Calculated properties

At the r2SCAN level, wurtzite AlN with Zr on 6.25% of the cation sites and compensating vacancies on 2.08% of the cation sites ((0001) film at -2% biaxial strain, one quasi-random Al44Zr3N48 cell) (remark: the same calculation in r2SCAN+rVV10 missed its lab check) shows an ion-clamped dielectric constant perpendicular to c of 4.40 and an optical dielectric constant along the c-axis of 4.65.
According to r²SCAN+rVV10, a Mo atom (in C8H19MoN2; bonded to H and 2 N, and to O of the surface) of the adsorbed product of the step O-Mo(NtBu)2(NMe2)* → O-MoH(NtBu)2* + MeN=CH2 (earlier: Mo(NtBu)2(NMe2)2 binds at O-H and loses NMe2 as HNMe2) on α-cristobalite SiO2(101) slab with single (Q3) silanols at a coverage of 4.9 nm⁻² (coverage 0.61 per nm²) (remark: the product may have lower forms) has an internuclear distance of the molybdenum-hydrogen bond of 1.69 Å, a Mo-N bond length (min) of 1.73 Å, a maximum Mo–N bond length of 1.77 Å, an interatomic distance of the Mo-O bond (adsorbate to substrate) of 1.94 Å and a Δz above the uppermost heavy atom of the adsorbate-free surface of 1.4 Å.